Calculated properties

crystal; symmetry; case; functional; remark; result
GaCdCuS₃; #8; -; r²SCAN; -; B_0 74 GPa
α-lithium aluminum oxide; -; -; HSE; -; calculated minimum direct band gap 8.53 eV
HfTa2B6; P6/mmm; -; r²SCAN; -; formation energy -0.81 eV/atom
Ga₂HgO₄; #227; -; r²SCAN; -; B_0 176 GPa
Ir₃ZrSc₃; #148; treated as non-magnetic; r²SCAN; -; formation energy -0.90 eV/atom
VMg₆O₈; #225; -; r²SCAN+U; -; calculated bandgap 1.11 eV
Ir₂LaO₆; #162; -; r²SCAN linear response; above the gap, and may be far too high; energy width of the spin-wave dispersion from a linear-response (LR) calculation 630 meV
GaMn₆DyGe₅; #187; -; r²SCAN; 4f moments left out; "largest local moment 3.24 Bohr magnetons; magnetisation μ_0M 0.00 T; unsigned degree of spin polarisation at E_F 0.00 %; lowest energy among non-FM spin configurations, referenced to FM -32 meV per magnetic atom"
Na4ZnO3; Cc; no spin; r²SCAN+U; -; formation energy -1.51 eV/atom
Ga₂Co₃; #123; -; r²SCAN; the magnetic order is undecided; magnetic moment per atom 0.48 μB/atom
ZnMnGe; #129; (001)-oriented surface; r²SCAN; -; workfunction 4.60 eV
Fe₂AcH₆; #191; (101̄1)-oriented surface; r²SCAN; -; workfunction 3.30 eV
PdNa₂Se₂; #36; -; HSE06+D3; -; formation energy -0.98 eV/atom
Co₂Sm₃Ge₃; #63; -; GGA-PBEsol; 4f moments left out; magnetic moment per atom 0.00 μB/atom
γ-Na2BeF4; Pnma; -; HSE; -; calculated minimum direct band gap 9.14 eV
InY₃N; #221; compare: mixture; LDA against the same mixture relaxed again; -; E(compound) − E(competing-phase mixture) in DFT-LDA -135 meV per atom
Mn₅Li₈O₁₀; #1; -; r²SCAN+U; -; magnetic moment per atom 0.00 μB/atom
Si₂BP; #160; -; r²SCAN; -; magnetic moment per atom 0.00 μB/atom
Ni₁₂Fe₃Li; #229; -; r²SCAN; -; formation energy -0.10 eV/atom
HfNi₂O₄; #227; -; r²SCAN+U; -; calculated bandgap 3.47 eV
ZrHfSeS₅; #6; -; r²SCAN; -; magnetic moment per atom 0.00 μB/atom
InPtTi₆; #200; -; r²SCAN; -; formation energy -0.41 eV/atom
BaNaBO₃; #12; -; r²SCAN+rVV10; -; B_0 77 GPa
Nb₂Ba₂O₇; #63; (010)-oriented surface; r²SCAN; -; surface energy γ 0.31 J m⁻²
Sc₂TeO₆ (scandium tellurate); #150; -; r²SCAN; -; "elastic shear modulus 73 GPa; Young's modulus (Y) 191 GPa"
Mn5Co3; P4/mmm; (104) surface; r²SCAN; -; surface energy γ 2.22 J m⁻²
BaAl4S7; Pmn21; -; r²SCAN+rVV10; -; "elastic shear modulus 23 GPa; Young's modulus (Y) 57 GPa"
LiCuTe; P4/nmm; -; HSE; -; calculated bandgap 2.27 eV
Ti8C3N4; C2/m; -; a learned potential, at 300 K with vibrations, on a structure that the potential relaxed and DFT didn't; -; vibrationally corrected equilibrium volume at 300 K (machine learning interatomic potential) 10.35 Å³ per atom
VMgO₃; #63; -; r²SCAN, quasi-harmonic to first order; -; "mean linear thermal expansion coefficient at 300 K from r2SCAN 1.5 ppm/K; linear thermal expansivity α averaged from 300 K to 1000 K using the r2SCAN meta-GGA 3.2 ppm/K; r2SCAN Grüneisen parameter γ at 300 K 0.24; r2SCAN thermal pressure coefficient at 300 K 0.51 MPa/K; linear thermal expansion coefficient along the a axis at 300 K (r2SCAN) 4.5 ppm/K; axial thermal expansivity along b at T = 300 K from r²SCAN -3.3 ppm/K"
CdAs₂ (cadmium diarsenide); #98; (211)-oriented surface; r²SCAN+rVV10; may be polar; surface energy γ 0.79 J m⁻²
Zr₄CN₃; #166; (011̄8)-oriented surface; r²SCAN; -; surface energy γ 1.62 J m⁻²